When Pb₄Mn₁₉As₁₀ [P3̄m1, #164] is calculated with r²SCAN, the magnetic moment is 0.00 μB per atom.

We ran r2SCAN+rVV10 on MnRh3Sb4 [Pbam] and found that its magnetic moment is 0.00 μB per atom.

When Be₂ZnTe₃ [Cmc2₁, #36] is calculated with r2SCAN+rVV10, the magnetic moment is 0.00 μB per atom.

When Ni2ZrO4 [Pc] is calculated with r2SCAN+U (remark: the magnetic order is undecided), the magnetic moment is 0.11 μB per atom.